Calculated properties

Formula & Symmetry & System & Method & Computed band gap [eV] \\
\hline
rhombohedral Pb$_4$GeSe$_3$Te$_2$ & R$\bar{3}$m, #166 & in the Pb$_4$SnSe$_3$Te$_2$ lattice & mBEEF & 0.66 \\
Pb3P2Se6 & P-3 & - & SCAN0 & 2.11 \\